{"compound": "sapphire (Al₂O₃)", "system": "Al-site vanadium, charge 0, spin 1, about C3 symmetry, nucleus: Al with 6 O at 1.85 to 1.99 Å, 2.69 Å from the atom with the most spin", "method": "DD-PBE0 on HSE06 geometries", "aluminum-27 nuclear quadrupole coupling eQV_zz/h [MHz]": 2.81, "N↑ − N↓ in the atom's Voronoi cell [electrons]": 0.001}
{"compound": "scission of the Si-N bond of Si(OH)F₂-NHSiH₃ (a Si3N4 model cluster) by H₂PO₄⁻ in aqueous solution", "system": "plus 3 explicit H2O, etchant conc. 1 M, proceeding associatively", "method": "ωB97M-V/SMD//B3LYP-D4", "remark": "this method missed its lab check", "ΔG of the reactant complex vs. separated reactants (25 °C) [kJ mol⁻¹]": 3.7, "Gibbs free energy of the first transition state (Si-O bond formation) relative to the separated reactants at 25 °C [kJ mol⁻¹]": 10.5, "Gibbs free energy at 25 °C of adduct intermediate Int1 referenced to the infinitely separated reactants [kJ mol⁻¹]": -0.3, "Gibbs free energy change from the isolated reactants to the second transition state (hydrogen transfer) at 25 °C [kJ mol⁻¹]": 21.6, "Gibbs free energy change from the separated reactants to the second intermediate, an adduct, at 25 °C [kJ mol⁻¹]": -5.1, "free energy of the third transition state (Si-N bond breaking) with respect to the isolated reactants at 25 °C [kJ mol⁻¹]": 9.5}
{"compound": "Ag adatom at a close-packed Au(100) step", "method": "transition-state theory on r2SCAN+rVV10", "remark": "this method missed its lab check on barriers", "terrace diffusion hop rate per path at 25 °C [s⁻¹]": 410, "terrace diffusion hop rate per path at 100 °C [s⁻¹]": 38000, "terrace diffusion hop rate per path at 250 °C [s⁻¹]": 6.8e+06, "terrace diffusion hop rate per path at 400 °C [s⁻¹]": 1.2e+08}
{"compound": "am-Ga₂O₃", "system": "Ga atom (bonded to 4 O; 3.07 Å from the defect) at an O vacancy (charge +2; the missing O was bonded to 3 Ga; nearest metals Ga at 2.3 Å, Ga at 2.3 Å, Ga at 2.5 Å, Ga at 3.1 Å and Ga at 3.1 Å)", "method": "r2SCAN", "remark": "such values missed their lab check; a learned potential made the glass", "gallium-71 quadrupolar coupling C_Q [MHz]": -27.2, "quadrupolar asymmetry parameter ηQ": 0.87}
{"compound": "pristine Ir(111) slab", "system": "band of the C-H stretch of CH2 bonded to C and Ir (the lower in wavenumber of 2 such; one mode per cell) at the reacting site after the step ZnEt* → Zn* + Et* (earlier: ZnEt2 dissociates at its bond to Et), lateral cell size 1.0 nm²", "method": "rev-vdW-DF2", "remark": "the product may have lower forms", "bond length averaged over the stretching bonds [angstrom]": 1.108}
{"compound": "Si₂H₆* ⟶ SiH₃SiH₂* + H* on a 15.8 nm⁻² Si-precovered, Si-terminated PtSi(011) surface (b < a < c)", "system": "simulation cell of 1.58 nm² in the surface plane", "method": "optB88-vdW//rev-vdW-DF2", "remark": "not checked against measurements; the surface itself rearranges; the layer rearranges into a lower form than its reference; an adsorbed state may be short-lived; the search may have missed a lower arrangement of the layer", "reaction energy with each species adsorbed separately [eV]": -1.55}
{"compound": "amorphous multicomponent oxide with In, Ga and Zn cations in a mole ratio of 3:2:1", "system": "In atom (bonded to 6 O; 3.84 Å from the defect) at an O vacancy (charge +2; the missing O was bonded to 1 In and 2 Ga; nearest metals In at 2.2 Å, Ga at 2.4 Å, Ga at 3.2 Å, In at 3.7 Å and Ga at 3.8 Å)", "method": "HSE06 on r2SCAN geometries", "remark": "such values missed their lab check, which had only other elements; a learned potential made the glass", "¹¹⁵In quadrupolar coupling constant C_Q [MHz]": -145}
{"compound": "gaseous AlCl2(Me-amd)", "system": "name: dichloro(N,N'-dimethylacetamidinato)aluminium", "method": "CCSD(T)//ωB97X-D3(BJ)", "remark": "not checked against measurements; the ion is at best metastable", "VDE (anion) [eV]": 1.11}
{"compound": "O vacancy near the amorphous SiO₂/β-Ga₂O₃(-201) interface", "system": "z = 5.7 Å into a-SiO₂ (z = 0 at interface 1), bonding neighbors: 2 Si", "method": "HSE06", "remark": "one site in one model; not converged with the cell's size; this method missed its lab check; includes rebonding", "configuration-coordinate difference ΔQ between the +2 and 0 charge states [amu^½ Å]": 16.9}
{"compound": "C", "space_group": "Fd-3m", "system": "Si on C's site next to a vacancy of C, charge -1, spin 1/2, about C2h symmetry, nucleus: C with 4 C at 1.54 to 1.56 Å, 2.49 Å from the atom with the most spin, mean of 4 alike", "method": "DD-PBE0 on HSE06 geometries", "¹³C Fermi contact term a [MHz]": 5.95, "dipolar part of the ¹³C hyperfine interaction, (A∥ − A_iso)/2 [MHz]": 1.56, "N↑ − N↓ in the atom's Voronoi cell [electrons]": 0.011}
{"compound": "MoP", "space_group": "P-6m2", "system": "Si diffusion via vacancies, replacing phosphorus, with a phosphorus-site vacancy as its partner", "method": "RPBE on r2SCAN geometries", "remark": "not checked against measurements", "solute–vacancy binding energy (positive = attractive) [eV]": -0.02}
{"compound": "added Ge atom in a-Ru₅₀Zr₅₀", "system": "inserted into the largest voids, then relaxed, average over sites", "method": "r2SCAN", "remark": "a learned potential made the glass", "Bader partial charge of germanium at the transition state of the lowest-activation-energy hop [e]": -0.97, "atomic volume of Ge from Bader analysis, saddle point of the easiest hop [Å^3]": 20.9, "local moment on the Ge atom at the top of the lowest migration barrier [Bohr magnetons]": 0, "nearest-neighbour distance of Ge at the saddle point of the lowest-barrier hop [angstrom]": 2.42}
{"compound": "silicon nitride Si-N scission by OH⁻ with N(CH₃)₄⁺ (aqueous, cluster model Si(NH₂)₂(OH)-N(SiH₃)₂)", "system": "extra explicit H2O: 3, etchant: 1 mol/L, preassociated, mechanism: associative", "method": "ωB97M-V/C-PCM//B3LYP-D4", "remark": "this method missed its lab check; ωB97M-V's Si-N barriers are far below those from measured etch rates", "largest free energy barrier at 25 °C measured from the reactants or any preceding minimum [kJ mol⁻¹]": 58.8, "per-bond log10 TST rate (rate in s⁻¹) for 1 M preassociated etchant at T = 25 °C": 2.5}
{"compound": "bare (110) face of InP", "system": "C atom (in C2H5; bonded to 3 H and C) of the adsorbed product of the step ZnEt2 → ZnEt* + Et*, adsorbed at a surface density of 0.68 × 10¹⁴ per cm²", "method": "HSE06 ΔSCF on r2SCAN+rVV10 geometries", "remark": "not checked against measurements; the product may have lower forms", "core-level C 1s binding-energy shift relative to C bonded to 3 H and C in gaseous ZnEt2 [eV]": -1.17}
{"compound": "Ge(100)-(2×1) with one OH and one H per dimer, all OH on the same side of the dimer row", "system": "reaction O-H* + SiH(NMe2)3 → O-SiH(NMe2)2* + HNMe2 (first ligand exchange), 1.28 nm² slab cell", "method": "transition-state theory on r2SCAN+rVV10", "remark": "this method missed its lab check on barriers", "log₁₀ of the first-order rate constant for reaction from the adsorbed state, in s⁻¹, at 100 °C": 3.7, "log₁₀ of the first-order rate constant for reaction from the adsorbed state, in s⁻¹, at 200 °C": 5.6, "log₁₀ of the first-order rate constant for reaction from the adsorbed state, in s⁻¹, at 300 °C": 6.8, "log₁₀ of the first-order rate constant for reaction from the adsorbed state, in s⁻¹, at 400 °C": 7.6}
{"compound": "amorphous oxide of Ga and Zn in the atomic ratio 1:2", "system": "Ga atom (bonded to 4 O; 3.79 Å from the defect) at an O vacancy (charge 0; the missing O was bonded to 3 Ga; nearest metals Ga at 1.4 Å, Ga at 1.7 Å, Ga at 2.4 Å, Zn at 3.4 Å and Zn at 3.7 Å)", "method": "r2SCAN", "remark": "not checked against measurements; a learned potential made the glass; includes a lasting rearrangement of the glass; with the core hole its sign may differ", "Ga 1s binding energy shift in the initial-state approximation, relative to the Ga mean in the pristine film [eV]": -0.06, "initial-state Ga 1s core-level binding energy shift relative to the same atom in the defect-free structure [eV]": -0.03}
{"compound": "Mg₃CdTe₄", "space_group": "P-43m", "system": "Cd-site Pd (Pd_Cd), chemically ordered alloy, elemental reservoirs (Δμi = 0 for all species)", "method": "HSE06", "remark": "a hybrid suits this metal reservoir poorly; not checked against measurements", "formation energy (EF = Eg/2) [eV]": 1.69, "thermodynamically stable charge state at EF = E_VBM + Eg/2 [e]": -1, "formation energy at the VBM for charge state +1 [eV]": 1.46, "formation energy at the VBM for charge state 0 [eV]": 1.82, "formation energy at the VBM for charge state -1 [eV]": 3.06, "formation energy at the VBM for charge state -2 [eV]": 5.49}
{"compound": "amorphous multicomponent oxide with In, Ga and Zn cations in a mole ratio of 1:3:6", "system": "Ga atom (bonded to 4 O at 1.81 to 1.86 Å), defect-free quenched configuration #7", "method": "LAK on r2SCAN geometries", "remark": "such values missed their lab check; a learned potential made the glass", "gallium-71 quadrupolar coupling C_Q [MHz]": -12.9}
{"compound": "hydroxylated anatase TiO2(001), with 4.7 terminal OH per nm²", "system": "surface O atom (bonded to 2 Ti, and to Hf of the adsorbate; 1.0 Å below the adsorbate-free surface's top heavy atom; one of 2 alike) beside intact adsorbed Hf(NMe2)4, coverage 0.78 per nm²", "method": "r2SCAN ΔSCF on r2SCAN+rVV10 geometries", "remark": "its lab check passed, but had no case like this; the real surface's full reconstruction is left out; at best metastable, as a reacted form is lower", "O 1s BE (vs. E_vac of the adsorbate-free surface, one-point calibration to experiment) [eV]": 535.69, "O 1s core-level shift with respect to the substrate line [eV]": 0.03, "O 1s CLS in the initial-state approximation, relative to the substrate peak [eV]": -0.12, "screening component of the substrate-referenced oxygen 1s binding-energy shift [eV]": 0.15}
{"compound": "zincblende SiGe", "system": "Si-site Co (Co_Si), an ordered alloy, charge -1, spin 1, about Cs symmetry, nucleus: Si with 4 Ge at 2.39 to 2.41 Å, 3.92 Å from the atom with the most spin, mean of 2 alike", "method": "DD-PBE0 on HSE06 geometries", "remark": "the isotropic part lacks core polarization", "isotropic HFCC of ²⁹Si [MHz]": -8.43, "silicon-29 dipolar hyperfine coupling constant (A∥ − A_iso)/2 [MHz]": -0.99}
{"compound": "4H-SiC", "space_group": "P63mc", "system": "Sc on Si's site next to interstitial C, on the quasi-cubic site of Si, net spin 0 μB at charge -1 and 1 μB at charge -2", "method": "r2SCAN + one-dimensional multiphonon theory with HSE06 coupling", "remark": "such values missed their lab check badly, and real capture can be far faster", "electron capture cross section by direct multiphonon emission at 300 K for the defect in charge state -1 [cm²]": 2.2e-16}
{"compound": "gas-phase dissociation Ti(OMe)3(OSiMe3)⁻ → Ti(OMe)3 + OSiMe3⁻", "method": "ωB97M-V//ωB97X-D3(BJ)", "remark": "not checked against measurements", "dissociation energy (T = 0 K) [eV]": 2.43}
{"compound": "MoC", "space_group": "P-6m2", "system": "Hf diffusion via vacancies, replacing molybdenum, with a molybdenum-site vacancy as its partner", "method": "RPBE on r2SCAN geometries", "remark": "not checked against measurements", "solute–vacancy binding energy (positive = attractive) [eV]": 0.43}
{"compound": "a-InGaZnO₄ at a low density of 5.24 g/cm³", "system": "O atom (of a hydroxyl; neighbours Ga at 1.94 Å (which has 5 O), In at 2.31 Å (6 O); H at 0.968 Å; 0.97 Å from the defect) at interstitial H (charge +1; as a hydroxyl; nearest metals Ga at 2.4 Å, Ga at 2.6 Å, In at 2.8 Å, In at 3.1 Å and Zn at 3.3 Å), broadening of 1 eV, energy axis shifted so the ZnO peak matches experiment", "method": "LAK with a full core hole on r2SCAN geometries", "remark": "such values missed their lab check; a learned potential made the glass; includes a lasting rearrangement of the glass", "O K-edge XANES onset energy at σ = 0.25 Mb [eV]": 533.16, "absorption-weighted mean photon energy ⟨E⟩ at the O K edge from 528 to 548 eV [eV]": 539.24, "energy of the 1st of 4 peaks in the oxygen K-edge X-ray absorption spectrum [eV]": 535.1, "energy of the 2nd of 4 maxima in the oxygen K-edge X-ray absorption spectrum [eV]": 537.6, "O K-edge photoabsorption peak location (no. 3 of 4) [eV]": 540.7, "O K-edge XAS peak position (4th of 4 peaks) [eV]": 545.3}